Computed values

Task: estimate the DFT-r2SCAN result for Ta at the Σ11 STGB (boundary plane (332), tilt axis [1-10]) in fcc Cu (GB solute coverage = 0.83 atoms nm⁻²) (remark: this method missed its lab check).
Answer: segregation energy at the most favorable segregation site, referenced to the lowest-energy bulk Cu site (negative means segregation is favorable) -0.42 eV